Simulation summary

* zinc-blende GaP (F$\bar{4}$3m): r2SCAN formation energy -0.53 eV per atom [experiment: formation enthalpy = -102.5 kJ/mol (cubic, 298 K)]
* rubidium zirconium chloride (Rb$_3$Zr$_2$Cl$_9$) (P6$_3$/mmc): HSEsol volume 28.7 Å³ per atom
* intermetallic Co$_6$PdPt (P4/mmm): r2SCAN+DMFT at 600 K with a fixed double counting, paramagnetic paramagnet's gap by DMFT 0.0 eV, largest instantaneous local moment along one axis by DMFT 1.67 μB, paramagnet's largest lasting local moment along one axis by DMFT 0.95 μB
* strontium bismuth oxide (Sr$_3$BiO$_5$) (Cc): r2SCAN volume 17.1 Å³ per atom
* bismuth manganese tin sulfide (Bi$_2$MnSnS$_6$) (Pc): r2SCAN+rVV10 volume 22.3 Å³ per atom
* copper titanium oxide (CuTi$_2$O$_5$) (C2/c): r2SCAN+U gain of a spin spiral over the lowest collinear order 0.0 meV per magnetic atom, angle from collinear of the spiral's nearest spins that turn 0.00 °, twist of the spin spiral 0 ° per nm
* B1 RbF: r2SCAN density 3.88 g/cm³, energy above competing phases -527 meV/atom, cohesive energy 3.68 eV/atom [experiment: density = 3.843 g/cm³ (rock salt, 300 K, X-ray density), cohesive energy = 717 kJ/mol (heats of formation)]
* Sr$_2$CaSi$_2$O$_7$ (2 1 1) (P$\bar{4}$2$_1$m): r2SCAN surface energy 0.94 J/m²
* NaLiC$_2$O$_4$·8H$_2$O (P$\bar{1}$): r2SCAN+rVV10 density 1.77 g/cm³, energy above competing phases 51 meV/atom, cohesive energy 4.00 eV/atom
* copper magnesium nickel oxide (CuMg$_2$NiO$_4$) (I4/mcm): r2SCAN+U formation energy -2.02 eV per atom
* tantalum tungsten germanide (TaW$_2$Ge) (P4/nmm): r2SCAN formation energy -0.01 eV per atom
* Ba6SrBr14 (R-3): r2SCAN net magnetic moment 0.00 μB per atom
* copper oxide (CuO) (R$\bar{3}$c): r2SCAN+U bulk modulus 121 GPa
* LiCuMnGeO$_4$ (I$\bar{4}$): r2SCAN+U calculated band gap 1.07 eV
* W2NiC2 (Pnma): r2SCAN density 14.32 g/cm³, energy above competing phases 332 meV/atom, cohesive energy 6.97 eV/atom, states at Fermi level 0.38 per eV per atom
* K$_2$CaZr(C$_2$O$_4$)$_4$·8H$_2$O (I$\bar{4}$): diffusion Monte Carlo on cohesion (with LDA's fixed nodes) cohesive energy by diffusion Monte Carlo 4.80 eV per atom
* MoPNSe$_3$ (P$\bar{1}$): r2SCAN+rVV10 volume 20.0 Å³ per atom
* tungsten silicide (W$_9$Si) (P4/mbm): r2SCAN formation energy 0.08 eV per atom
* Th$_4$Mn$_2$Ni$_8$Be$_3$Si$_3$As$_4$N$_4$ (I4/mmm): r2SCAN bulk modulus 114 GPa
* Sc4As2S3 (P-1): r2SCAN+rVV10 volume 20.9 Å³ per atom
* thorium carbide (ThC) (C2/m): r2SCAN formation energy -0.38 eV per atom [experiment: ThC (Fm-3m): formation enthalpy = -29.6 kcal/mol (single crystal, 298 K)]
* zirconium vanadium sulfide (ZrV$_2$S$_5$) (C2/m): r2SCAN+rVV10 largest atomic moment 1.74 μB, magnetisation 0.00 T, lead of parallel spins over the best other order -17 meV per magnetic atom
* Te2Br (C2/m): r2SCAN+rVV10 formation energy -0.16 eV per atom [experiment: Te2Br (phase not stated): formation enthalpy = -48.22 kJ/mol, or -0.1666 eV/atom (298.15 K, e.m.f.)]
* iron nickel arsenide (FeNi$_3$As$_8$) (P2/m): r2SCAN volume 16.1 Å³ per atom